DFT results

r2SCAN meta-GGA predicts that a vanadium atom occupying a Ti lattice site in trigonal Nb3TiC2Ge2 (P3m1) (1-in-4 replacement) has a ΔE_sub of 0.84 eV. DFT (PBEsol) gives trigonal PtAu2 (P-3m1) a V/N of 16.2 Å3/atom. rMS-RPBEl predicts that orthorhombic ordered Mg0.4Zn0.6S(100) (Imm2) (d_slab = 7.7 Å) (remark: doubtful: it includes the strain energy of another functional's geometry) has an E_surf of 0.40 J m-2. DFT (PBEsol) predicts that a Zn atom occupying a Cu lattice site (Zn_Cu) in delafossite copper(I) ferrite (with 25% zinc) (remark: doubtful: two programs disagree under PBEsol) has a density of states within about 0.4 eV of the Fermi energy of 0.578 states/eV per atom and a spin polarization near EF of -48.25 %.